Calculated properties

[DFT (PBEsol)] Hf4ZnC2S (P-6m2): DOS within ~0.2 eV of EF = 0.489 states/eV per atom, Hill-averaged shear modulus GH = 87.39 GPa, Hill-averaged Young's modulus = 219.7 GPa, stiffness matrix element C11 = 309.6 GPa, stiffness matrix element C12 = 81.77 GPa, stiffness matrix element C13 = 82.22 GPa
[DFT (r2SCAN)] NbNi2 (Cmcm): longest Ni bond length in the first coordination shell = 2.968 Å